- NaH (space group Fm-3m), neutral H vacancy, 54-atom cell: r²SCAN net spin moment of the cell 1 μB, largest spin moment on one atom 0.015 μB
- wurtzite AlN, Al-site Ni (Ni_{Al}), 1 in 36: GGA-PBEsol net spin moment of the cell 3 μB, largest spin moment on one atom 1.610 μB